At the RPBE level, a 4-atom Ta cluster on TiN(111), with a full layer of O in the places of the next N (unreacted with the surface) (remark: the same calculation in r2SCAN+rVV10 missed its lab check; a much lower form may have been missed; a larger cell may hold a lower, longer shape; rests on an intact structure that is metastable against reacting with the surface; an idealized termination; the flat form isn't level) shows an energy of the heaped or upright form less the flat-lying form of -0.44 eV.
According to rev-vdW-DF2, Ag2/H-Si(111), with one H on every top Si atom (unreacted adsorbed state) (remark: the same calculation in r2SCAN+rVV10 missed its lab check) has an energy of the heaped or upright form less the flat-lying form of -0.18 eV.
According to HSE06+D3(BJ)//r2SCAN+rVV10, Ag_6 on low-temperature (α) cristobalite SiO2(101), 4.9 F·nm⁻² (unreacted adsorbed state) (remark: the same calculation in r2SCAN+rVV10 missed its lab check) has an energy of the heaped or upright form less the flat-lying form of 0.21 eV.
At the RPBE level, 6-atom indium cluster on the (0001) surface of ruthenium (unreacted adsorbed state) (remark: the same calculation in r2SCAN+rVV10 missed its lab check; a larger cell may hold a lower, longer shape; the heaped form may be barely stable, or a saddle) shows an energy of the heaped or upright form less the flat-lying form of 0.96 eV.
According to rev-vdW-DF2, a 6-atom Rh cluster on bare GaN(10-10) (unreacted with the surface) (remark: the same calculation in r2SCAN+rVV10 missed its lab check; a larger cell may hold a lower, longer shape; the flat form isn't level) has an energy of the heaped or upright form less the flat-lying form of 0.35 eV.
At the DFT-PBEsol level, a supported Mn_3 cluster on a single layer of MoS2 (unreacted adsorbed state) (remark: the same calculation in r2SCAN+rVV10 missed its lab check; rests on an intact structure that is metastable against reacting with the surface; its magnetic state differs between methods) shows an energy of the heaped or upright form less the flat-lying form of 0.60 eV.
According to DFT-PBEsol, a 4-atom Rh cluster on bare α-MoO3(010) (unreacted with the surface) (remark: the same calculation in r2SCAN+rVV10 missed its lab check; an atom lies within the surface) has an energy of the heaped or upright form less the flat-lying form of -0.12 eV.
At the r2SCAN+rVV10 level, 6-atom tantalum cluster on the (111) surface of copper (unreacted adsorbed state) (remark: this method missed its lab check; a larger cell may hold a lower, longer shape) shows an energy of the heaped or upright form less the flat-lying form of -0.57 eV.
At the RPBE level, a 4-atom Mo cluster on bare TaC(100) (unreacted with the surface) (remark: the same calculation in r2SCAN+rVV10 missed its lab check) shows an energy of the heaped or upright form less the flat-lying form of 2.56 eV.
According to r2SCAN+rVV10, 6-atom manganese cluster on the (110) surface of tungsten (unreacted adsorbed state) (remark: this method missed its lab check) has an energy of the heaped or upright form less the flat-lying form of 1.58 eV.
According to DFT-PBEsol, a 5-atom Mo cluster on θ-TaN(0001) with a full layer of NH in the sites of the next N (unreacted adsorbed state) (remark: the same calculation in r2SCAN+rVV10 missed its lab check; a much lower form may have been missed; rests on an intact structure that is metastable against reacting with the surface; an idealized termination) has an energy of the heaped or upright form less the flat-lying form of -3.39 eV.
According to DFT-PBEsol, a supported Ti_5 cluster on a single layer of WS2 (unreacted adsorbed state) (remark: the same calculation in r2SCAN+rVV10 missed its lab check; rests on an intact structure that is metastable against reacting with the surface) has an energy of the heaped or upright form less the flat-lying form of 0.37 eV.
According to RPBE, 4-atom ruthenium cluster on the (111) surface of rhodium (unreacted adsorbed state) (remark: the same calculation in r2SCAN+rVV10 missed its lab check; its magnetic state differs between methods) has an energy of the heaped or upright form less the flat-lying form of 1.14 eV.
According to rev-vdW-DF2, Sn3 cluster adsorbed on clean alpha-Al2O3(0001) (unreacted adsorbed state) (remark: the same calculation in r2SCAN+rVV10 missed its lab check) has an energy of the heaped or upright form less the flat-lying form of 1.16 eV.
According to DFT-PBEsol, a supported Ta_6 cluster on a single layer of WSe2 (unreacted adsorbed state) (remark: the same calculation in r2SCAN+rVV10 missed its lab check) has an energy of the heaped or upright form less the flat-lying form of -4.14 eV.
At the r2SCAN+rVV10 level, 4-atom Sn nanocluster on adsorbate-free beta-Mo2N(001) (unreacted adsorbed state) (remark: this method missed its lab check; the slab's magnetism may be an artefact) shows an energy of the heaped or upright form less the flat-lying form of 0.87 eV.